DFT results

ZrRb2ClI3Br2 in Cm, no. 8 (+3% uniaxial strain parallel to [001]) was studied in DFT-LDA, where its calculated E_gap equals 1.69 eV.